First-principles data

Task: estimate the PBEsol result for VCr (Pm-3m, no. 221) (remark: doubtful).
Answer: enthalpy of mixing ΔH_mix with respect to pure Im-3m vanadium and Im-3m chromium -86.53 meV per atom

Q: What does BLYP give for V3Cr (Fm-3m) (remark: doubtful)?
A: The enthalpy of mixing ΔH_mix with respect to pure Im-3m vanadium and Im-3m chromium is -34.65 meV per atom.

Task: estimate the BLYP result for VCr3 (Fm-3m, no. 225) (remark: doubtful).
Answer: enthalpy of mixing ΔH_mix with respect to pure Im-3m vanadium and Im-3m chromium -64.96 meV per atom